Task: estimate the PBEsol on r2SCAN geometries result for interstitial He at the coherent twin boundary on (112) in Ta (Im-3m) (after sliding sideways from the ideal structure) (remark: not checked against measurements; may not be converged with the cell's size).
Answer: segregation energy for the most stable site in the planar fault, with negative values meaning binding 0.034 eV

Task: estimate the vdW-DF2 result for TiCl4 adsorbed on bare Nb(110) (coverage 0.81 per nm², intact).
Answer: min. d(Ti–Nb), adsorbate Ti to surface Nb 2.69 Å

Task: estimate the r2SCAN result for an O atom (bonded to 2 In, 1 Ga and 1 Zn; 3.91 Å from the defect) at interstitial H (charge -1; as H on metal; nearest metals Zn at 1.6 Å, Ga at 2.0 Å, Zn at 2.2 Å, Zn at 2.8 Å and Ga at 2.9 Å) in amorphous InGaZnO4 (cooled at 3 K/ps) (remark: not checked against measurements; a learned potential made the glass; usually not the lowest form at this charge; without the cell's charged background, about 0.2 eV higher per unit of positive charge; with the core hole its sign may differ).
Answer: initial-state chemical shift of the O 1s binding energy from its mean in the defect-free film 0.11 eV and initial-state O 1s core-level binding energy shift relative to the same atom in the defect-free structure 0.11 eV

Q: What does ωB97M-V/SMD//B3LYP-D4 give for the intermediate in the aqueous cleavage of the Si-O bond of SiF-O at a corner of the cage Si4O6, whose other corners bear H (a cluster model of SiO2) by HF with H3O⁺ (3 further explicit waters, etchant at 1 mol/L, its parts already together, associative path; at this point: adduct)?
A: The WBI of the Si–O bond to the leaving group is 0.48, the partial charge on the central Si from IAO population analysis is 1.96 e and the IAO atomic charge on the departing O atom is -0.98 e.

Task: estimate the transition-state theory on rev-vdW-DF2//r2SCAN+rVV10 result for the reaction C6H6N* + H* → aniline at a full inhibitor layer of aniline (bound by aniline + OH* → C6H6N* + H2O; 4.2 per nm²) on amorphous HfO<sub>2</sub> surface with an OH density of 6.7 nm⁻² (slab cell with a surface area of 1.19 nm²) (remark: r2SCAN+rVV10 missed its lab check on layers' densities and losses; one patch of a glass that a learned potential made; other bonds change too; with estimated vibrations).
Answer: Arrhenius activation energy of the gaseous product's desorption step, 250 °C 1.15 eV and log10 k<sub>des</sub> (k<sub>des</sub> in s⁻¹) for the gaseous product at 250 °C 7.0

Task: estimate the r2SCAN+rVV10//rev-vdW-DF2 result for adsorbed H<sub>2</sub>O on Co/Si-terminated CoSi<sub>2</sub>(110) (remark: the same calculation in rev-vdW-DF2 missed its lab check).
Answer: ΔE<sub>ads</sub> (negative for stable adsorption) -0.63 eV

Q: What does HSE06 give for N incorporated on the O sublattice neighboring an interstitial H atom in monoclinic gallium sesquioxide (lowest-energy configuration for each charge state) (remark: not checked against measurements)?
A: The defect relaxation volume for q = 0 is 3.1 Å3, the biaxial strain coefficient of the formation energy, (001) plane, tensile strain positive, charge state q = 0 is -32 meV/% and the dE_f/dε (uniaxial stress ∥ [100], tensile ε > 0, q = 0) is 5 meV/%.

Task: estimate the r2SCAN+rVV10//rev-vdW-DF2 result for the reaction Ni(acac)2* → Ni(CH3C(O)CHC(CH2)O)(acac)* + H* on Si-terminated NiSi2(111) (acac: acetylacetonate) (remark: this method puts whole depositions too far uphill).
Answer: reaction energy at infinite separation of the adsorbed species -0.80 eV

Q: What does r2SCAN+rVV10 give for perovskite-phase BaTiO<sub>3</sub> with 1 scandium and 1 tantalum co-substituted for titanium in every 8 formula units (lowest-energy configuration in the search, zero-stress geometry, symmetry Cm) (remark: not checked against measurements)?
A: The mean Sc–X distance (X = bonded atom) is 2.104 Å, the minimum Sc bond distance d<sub>min</sub> is 2.095 Å, the effective coordination number of Sc is 6, the maximum Sc displacement from the ideal position is 0.05 Å and the maximum O displacement from the ideal position is 0.11 Å.

Q: What does r2SCAN on r2SCAN+rVV10 geometries give for the reaction Si-N + H2O → Si-OH + H-N of one molecule with one Si-N bond in Si<sub>44</sub>N<sub>62</sub>H<sub>26</sub> supercell representing amorphous SiN:H with 20 at% H (at one 1.79 Å bond picked for a low transition state and for a low product, with the attacked Si bonded to 1 H and 3 N, and the leaving N to 1 H and 2 Si at angles of 109° and 136° to the bond) (remark: barely checked against measurements; the glass is a bond-switching model; probably about 0.2 eV too low, to judge by coupled cluster on molecules)?
A: The transition-state energy above the molecule's lowest state beside the bond is 0.64 eV.

Task: estimate the LAK on r2SCAN geometries result for an O atom (bonded to 1 In and 2 Ga at 1.79 to 2.14 Å) in amorphous In-Ga-Zn oxide (In:Ga:Zn = 2:3:1) (defect-free, quenched sample 2) (remark: such values missed their lab check; a learned potential made the glass).
Answer: ¹⁷O NMR quadrupolar coupling parameter C_Q 5.17 MHz

Q: What does ωB97M-V//ωB97X-D3(BJ) give for gaseous CHFI2 (name: fluorodiiodomethane)?
A: The energy change on relaxation and rearrangement of the cation after vertical ionization is -0.33 eV and the change in anion energy upon geometry optimization from the neutral structure is -0.83 eV.